| Compound | Space group | Method | ΔEf [eV/atom] |
|---|---|---|---|
| Sc4RhAl12 | Im-3m, No. 229 | r2SCAN | -0.55 |
| CsMnP6O18 | P-1, No. 2 | r2SCAN+U | -2.21 |
| Pt4AuZn10 | R-3m, No. 166 | r2SCAN | -0.36 |
| TlBa7(BO3)6 | R-3 | r2SCAN | -2.78 |
| Cs2CuBr4 | Pnma, No. 62 | r2SCAN+rVV10 | -1.38 |
| BaCoRuAs2 | I-4m2, No. 119 | r2SCAN | -0.71 |
| Ni8ZnSn2 | Immm, No. 71 | r2SCAN | -0.07 |
| La5Ru2Au | I4/mcm, No. 140 | r2SCAN | -0.45 |
| Hf6MoZn5 | Cmmm, No. 65 | r2SCAN | -0.24 |
| PdPt6B3 | P1, No. 1 | r2SCAN | -0.21 |
| La8FeCo2 | C2/m, No. 12 | r2SCAN | 0.12 |
| AuTaF6 | R-3, No. 148 | r2SCAN | -2.69 |